Computed values

At the HSE06 on r2SCAN geometries level, an O atom (bonded to 3 In and 1 Ga; 4.00 Å from the defect) at interstitial H (charge -1; as a hydroxyl; nearest metals Ga at 2.5 Å, In at 2.6 Å, In at 2.7 Å, Zn at 2.8 Å and In at 2.8 Å) in amorphous In-Ga-Zn-O (In:Ga:Zn = 3:1:1) (remark: such values missed their lab check; a learned potential made the glass; it may ionize in a larger cell; metals trap two of the electrons, and in HSE06 such forms are almost never as stable as charge +1) shows a quadrupole coupling C_Q of ¹⁷O of 2.72 MHz. According to HSE06 on r2SCAN geometries, an O atom (of a hydroxyl; neighbours Ga at 2.00 Å (which has 4 O), Zn at 2.01 Å (4 O), Ga at 2.19 Å (3 O); H at 1.008 Å; 1.01 Å from the defect) at interstitial H (charge -1; as a hydroxyl; nearest metals Ga at 2.5 Å, Zn at 2.5 Å, Ga at 2.5 Å, Ga at 2.7 Å and Ga at 2.8 Å) in amorphous gallium zinc oxide with an atomic Ga:Zn ratio of 2:1 (remark: such values missed their lab check; a learned potential made the glass; metals trap two of the electrons; the sign means little, as η is near 1) has a quadrupole coupling C_Q of ¹⁷O of 4.11 MHz and a field-gradient asymmetry η of 0.88. At the rev-vdW-DF2 level, N diffusing outward at the Mo(100) surface (areal density 1.3 N atoms/nm², from the strongest binding site no more than 2.15 Å below the surface to the strongest one on it) (remark: this method missed its lab check; run without spin, though it may be magnetic) shows an overall barrier (without zero-point energy) of 1.94 eV, a zero-point correction to the barrier of -0.02 eV and a rate prefactor (300 °C) of 6.5e+12 s⁻¹. According to DD-r2SCAN, C on N's site next to S on N's site in wurtzite AlN (P63mc) (in its lowest form at each charge) (remark: the pair may not be bound; not checked against measurements) has a transition level above valence band (+2/+1) of 0.73 eV, a pressure coefficient of the transition level's height above the valence band (+2/+1) of 11 meV/GPa and a pressure coefficient of the transition level's depth below the conduction band (+2/+1) of 33 meV/GPa.